DFT results

PET-OMat-S (machine-learned potential) gives Al1 B1 Ga1 N3 (Pm) an energy of mixing from AlB2N3 and AlGa2N3 in the P3m1 structure of 99.84 meV/atom.